Computed values

HfZrTiVS8 (P2/m) | r2SCAN+rVV10 | average distance from the V site to its 6 nearest neighbors: 2.417 Å
VZr5C6 (C2/m, #12) | DFT (r2SCAN) | average distance from the V site to its 6 nearest neighbors: 2.239 Å
VTa2Se4 (C2/m, #12) | DFT-PBEsol | average distance from the V site to its 6 nearest neighbors: 2.560 Å
TaV5O12 (C2/m, #12) | DFT (r2SCAN) | average distance from the V site to its 6 nearest neighbors: 1.942 Å
Zr3V2Se10 (C2/m, #12) | r2SCAN+D3(BJ) | average distance from the V site to its 6 nearest neighbors: 2.538 Å
VSn3S2Se6 (P2/m, #10) | rev-vdW-DF2 | average distance from the V site to its 6 nearest neighbors: 2.541 Å
Hf5VC6 (C2/m, #12) | DFT (r2SCAN) | average distance from the V site to its 6 nearest neighbors: 2.224 Å
V3ZrS3Se5 (Cm, #8) | r2SCAN+D3(BJ) | average distance from the V site to its 6 nearest neighbors: 2.470 Å
VSSe (Cm) | r2SCAN+D3(BJ) | average distance from the V site to its 6 nearest neighbors: 2.420 Å
V2SnO6 (C2/c) | DFT (r2SCAN) | average distance from the V site to its 6 nearest neighbors: 1.917 Å
Hf2TiVO8 (C2/m, #12) | DFT (r2SCAN) | average distance from the V site to its 6 nearest neighbors: 1.963 Å
TaV2S3Se3 (Cm) | rev-vdW-DF2 | average distance from the V site to its 6 nearest neighbors: 2.453 Å
VMo2PtSe8 (P2/m, #10) | r2SCAN+rVV10 | average distance from the V site to its 6 nearest neighbors: 2.502 Å
V3Hf2Ta3C8 (P2/m) | DFT-PBEsol | average distance from the V site to its 6 nearest neighbors: 2.127 Å
In2NbVO8 (P2) | DFT-PBEsol | average distance from the V site to its 6 nearest neighbors: 1.903 Å